DFT results

According to PBEsol, CdSnSTe (#25) (at the lattice parameters of CdHgSTe) (remark: without LO-TO splitting) has a highest optical phonon frequency at Γ of 286 1/cm. At the r2SCAN level, B2 MnZn (#221) (at the lattice parameters of MnAl) (remark: without LO-TO splitting) shows a highest optical phonon frequency at Γ of 229 1/cm. According to HSE06, NbRu3 (#194) (remark: without LO-TO splitting) has a highest optical phonon frequency at Γ of 236 1/cm. According to r2SCAN, Ba3Lu4O9 (#146) (sheared by +2.25% between the [1-100] and [0001] axes) (remark: without LO-TO splitting) has a highest optical phonon frequency at Γ of 686 1/cm. At the MACE-MPA-0 (machine-learned potential) level, Mg3HgO4 (#44) (remark: without LO-TO splitting) shows a highest optical phonon frequency at Γ of 548 1/cm. At the PBEsol level, W3Ta8Mo (#71) (P = 16 GPa) (remark: without LO-TO splitting) shows a highest optical phonon frequency at Γ of 238 1/cm. At the r2SCAN level, CoGaGe (F-43m) (remark: without LO-TO splitting) shows a highest optical phonon frequency at Γ of 226 1/cm. According to PBEsol, Cs2NaHgF6 (#225) (P = 4 GPa) (remark: without LO-TO splitting) has a highest optical phonon frequency at Γ of 460 1/cm. At the PET-MAD-S 1.6 (machine-learned potential) level, Cd2Hg2S3Se (#38) (remark: without LO-TO splitting) shows a highest optical phonon frequency at Γ of 281 1/cm. At the PBEsol level, chalcopyrite AgAlS2 (I-42d) (+2.4% biaxial strain in the (110) plane, other dimensions held) (remark: without LO-TO splitting) shows a highest optical phonon frequency at Γ of 406 1/cm. At the PBEsol level, germanium carbide (GeC) (#166) (-1.5% biaxial strain parallel to (0001)) (remark: without LO-TO splitting) shows a highest optical phonon frequency at Γ of 967 1/cm. At the r2SCAN level, Cd2HgZnSe4 (Cm) (-1.6% biaxial strain in the (001) plane) (remark: without LO-TO splitting) shows a highest optical phonon frequency at Γ of 212 1/cm.